compound; space group; functional; result
NiSi (nickel silicide); Pmmn; DFT (r2SCAN); "nickel 3d density of states at the Fermi energy per eV per nickel atom 0.26; silicon 3p density of states at the Fermi energy per eV per silicon atom 0.16"
intermetallic Y₂Ni₂Au; Cmmm; DFT (r2SCAN); "yttrium 4d density of states at the Fermi energy per eV per yttrium atom 0.74; nickel 3d density of states at the Fermi energy per eV per nickel atom 0.60; gold 5d density of states at the Fermi energy per eV per gold atom 0.090"
CsTc(PO₄)₂; R-3; DFT (r2SCAN); "technetium 4d density of states at the Fermi energy per eV per technetium atom 0.95; phosphorus 3p density of states at the Fermi energy per eV per phosphorus atom 0.007; oxygen 2p density of states at the Fermi energy per eV per oxygen atom 0.12"
La₂NiIr₄Ge₃ (lanthanum nickel iridium germanide); P-4m2; DFT (r2SCAN); "lanthanum 5d density of states at the Fermi energy per eV per lanthanum atom 0.46; lanthanum 4f density of states at the Fermi energy per eV per lanthanum atom 0.075; nickel 3d density of states at the Fermi energy per eV per nickel atom 0.99; iridium 5d density of states at the Fermi energy per eV per iridium atom 0.37; germanium 4s density of states at the Fermi energy per eV per germanium atom 0.049; germanium 4p density of states at the Fermi energy per eV per germanium atom 0.27"
Mg3Pt2Si2; Pbcm; DFT (r2SCAN); "platinum 5d density of states at the Fermi energy per eV per platinum atom 0.13; silicon 3p density of states at the Fermi energy per eV per silicon atom 0.31"
intermetallic Y₂NiSn₂; C2/m; DFT (r2SCAN); "yttrium 4d density of states at the Fermi energy per eV per yttrium atom 0.89; nickel 3d density of states at the Fermi energy per eV per nickel atom 0.55; tin 5s density of states at the Fermi energy per eV per tin atom 0.019; tin 5p density of states at the Fermi energy per eV per tin atom 0.25"
ZrCuP (zirconium copper phosphide); P-6m2; DFT (r2SCAN); "zirconium 4d density of states at the Fermi energy per eV per zirconium atom 0.25; copper 3d density of states at the Fermi energy per eV per copper atom 0.037; phosphorus 3p density of states at the Fermi energy per eV per phosphorus atom 0.023"
intermetallic Zr₆MoAu; I4/mmm; DFT (r2SCAN); "zirconium 4d density of states at the Fermi energy per eV per zirconium atom 0.90; molybdenum 4d density of states at the Fermi energy per eV per molybdenum atom 0.82; gold 5d density of states at the Fermi energy per eV per gold atom 0.14"
intermetallic NbVMn₄; F-43m; DFT (r2SCAN); "niobium 4d density of states at the Fermi energy per eV per niobium atom 0.66; vanadium 3d density of states at the Fermi energy per eV per vanadium atom 0.90; manganese 3d density of states at the Fermi energy per eV per manganese atom 0.55"
L21 DyAg₂In; -; DFT (r2SCAN); "dysprosium 5d density of states at the Fermi energy per eV per dysprosium atom 0.72; silver 4d density of states at the Fermi energy per eV per silver atom 0.045; indium 5s density of states at the Fermi energy per eV per indium atom 0.019; indium 5p density of states at the Fermi energy per eV per indium atom 0.33"
Ca₂GaGe₃ (calcium gallium germanide); Fmmm; DFT (r2SCAN); "calcium 3d density of states at the Fermi energy per eV per calcium atom 0.28; gallium 4s density of states at the Fermi energy per eV per gallium atom 0.079; gallium 4p density of states at the Fermi energy per eV per gallium atom 0.30; germanium 4s density of states at the Fermi energy per eV per germanium atom 0.088; germanium 4p density of states at the Fermi energy per eV per germanium atom 0.26"
intermetallic V₂RuPd₆; C2/m; DFT (r2SCAN); "vanadium 3d density of states at the Fermi energy per eV per vanadium atom 1.61; ruthenium 4d density of states at the Fermi energy per eV per ruthenium atom 0.98; palladium 4d density of states at the Fermi energy per eV per palladium atom 0.50"